DFT results

When monoclinic Sn4S5Se3 (Cm) ((001)-plane biaxial strain: -0.5%) is calculated with PBEsol, the energy relative to the unstrained cell is 0.387 meV/atom and the mean in-plane stress, positive in tension is -0.462 GPa.